Q: What does r²SCAN+D3(BJ)-ATM+SOC give for a (10-10)-oriented surface of KSbSr in P63/mmc (15.0 Å film)?
A: The electron affinity is 3.59 eV.

Task: estimate the HSE06 result for the (11-20) surface of CsLiSnCl6 in P312 (9.8 Å film).
Answer: electron affinity 4.48 eV

Task: estimate the r²SCAN+rVV10 result for a sheet of Nb3TeCl7 in P-3m1 (1 layer) (remark: doubtful).
Answer: electron affinity 4.71 eV

Task: estimate the r²SCAN+D3(BJ)-ATM result for a nanosheet of Cl2NbSe2 in P-1 (1 layer).
Answer: electron affinity 4.13 eV

Q: What does r2SCAN give for a (010)-oriented surface of Ba2BiNbO6 in C2/m (12.0 Å film)?
A: The electron affinity is 2.30 eV.

Q: What does r²SCAN+rVV10 give for the neutral Te vacancy (V_Te) (6-fold site) in a sheet of ordered BiSbS1.5Te1.5 (20-atom cell)?
A: The electron affinity is 4.66 eV.

Task: estimate the PBEsol result for a (100) film of Sr2In2O5 (about 14 Å thick (on the ordered crystal's own axes), with Ba for the outermost Sr).
Answer: electron affinity 2.10 eV

Q: What does rVV10 give for a nanosheet of H3HgP in P21/m (3 layers)?
A: The electron affinity is 3.37 eV.

Task: estimate the HSE06 result for a (001)-oriented surface of ZrF4 (zirconium tetrafluoride) in P21/c (15.3 Å film).
Answer: electron affinity 4.54 eV

Task: estimate the r2SCAN result for a (001)-oriented surface of FeLiO6Sn2 in C2/c (11.0 Å film) (remark: not the ground state).
Answer: electron affinity 5.58 eV

Q: What does r2SCAN give for the (11-20) surface of PdZnF6 in R-3 (10.0 Å film)?
A: The electron affinity is 7.76 eV.

Q: What does HSE06 give for a (10-11)-oriented surface of Eu2O2S in P-3m1 (8.9 Å film) (remark: doubtful)?
A: The electron affinity is 1.63 eV.

Q: What does r2SCAN give for the (001) surface of BaAu2SiSe4 in I222 (12.4 Å film)?
A: The electron affinity is 3.65 eV.

Q: What does optB88-vdW give for the (010) surface of Cd5S3Se2 in Cm (4.2 Å film)?
A: The electron affinity is 3.74 eV.

Q: What does r²SCAN+D3(BJ)-ATM give for a nanosheet of ordered PtS0.5Se0.75Te0.75 (remark: doubtful)?
A: The electron affinity is 4.13 eV.

Task: estimate the r2SCAN result for a (100)-oriented surface of BeCdSe2 in Pmn21 (5.8 Å film).
Answer: electron affinity 3.62 eV

Q: What does PBEsol give for a (001)-oriented surface of ZnO (zinc oxide) in Pnma (5.2 Å film)?
A: The electron affinity is 3.94 eV.
Experiment gives ZnO (hexagonal, P63mc) an electron affinity of 4.57 eV.

Q: What does HSE12 give for a nanosheet of CoBr2 (cobalt(II) bromide) in P-3m1 (2 layers)?
A: The electron affinity is 3.50 eV.

Task: estimate the HSE06 result for a (11-20)-oriented surface of LiSbO3 (lithium antimonate) in R-3c (7.8 Å film).
Answer: electron affinity 5.71 eV

Task: estimate the TPSS result for a (010)-oriented surface of Ag2S5Sr2Zr in C2/m (7.7 Å film).
Answer: electron affinity 3.39 eV

Task: estimate the r2SCAN result for a (100)-oriented surface of O6PtSr2Ti in I4/m (5.5 Å film).
Answer: electron affinity 4.12 eV

Task: estimate the LAK result for a (010)-oriented surface of CdRaSb2Sr in Cmc21 (9.4 Å film).
Answer: electron affinity 1.98 eV

Task: estimate the r2SCAN result for the (001) surface of Sr2NF in Fd-3m (10.6 Å film).
Answer: electron affinity 1.35 eV

Task: estimate the LDA result for a (110)-oriented surface of CsH2KPd in I4mm (6.0 Å film).
Answer: electron affinity 1.25 eV

Task: estimate the PBEsol result for a (001)-oriented surface of Ca2O3Zn in Immm (14.5 Å film).
Answer: electron affinity 1.45 eV

Q: What does PBEsol give for a nanosheet of CuF12V2?
A: The electron affinity is 7.30 eV.

Task: estimate the HISS result for a (100)-oriented surface of AgTbTe2 in P-421m (3.5 Å film) (remark: not the ground state).
Answer: electron affinity 3.93 eV

Q: What does r2SCAN give for a (010)-oriented surface of Cu2S3Si in Fdd2 (5.5 Å film)?
A: The electron affinity is 5.42 eV.

Q: What does HLE16 give for a (010)-oriented surface of KRbSe5 in Cm (21.0 Å film) (remark: doubtful: the cells may differ in a second way, such as a distortion that only some of them made, so their differences needn't come from the stated change)?
A: The electron affinity is 4.42 eV.

Task: estimate the HSE06 result for the (001) surface of Sr2CrN3 in P-1 (12.1 Å film).
Answer: electron affinity 1.64 eV

Q: What does HSE06 give for the (001) surface of PbPo in Fm-3m (16.4 Å film)?
A: The electron affinity is 3.93 eV.

Task: estimate the rev-vdW-DF2 result for the (100) surface of In2STe2 in Imm2 (8.7 Å film).
Answer: electron affinity 4.20 eV